We ran LDA on Mn-for-Al substitution at the Σ7 [-111] (321) symmetrical tilt GB of NiAl (CsCl prototype) (1.09 solute atoms per nm²) and found that its magnetic moment of the Mn solute is 3.36 μB.